Calculated properties

Pt2Ge (P31m) by HSEsol -> density of electronic states g(E) within roughly 0.4 eV on either side of the Fermi level 0.151 states/eV per atom